Within HSE06 on r2SCAN geometries, an O atom (bonded to 3 In and 1 Zn; 3.94 Å from the defect) at interstitial H (charge -1; as H on metal; nearest metals Ga at 1.6 Å, Zn at 2.3 Å, Zn at 2.5 Å, In at 3.1 Å and Ga at 3.1 Å) in amorphous InGaZnO4 (cooled at 270 K/ps) (remark: such values missed their lab check; a learned potential made the glass; usually not the lowest form at this charge) is found to have a NQCC C_Q for ¹⁷O of -2.37 MHz.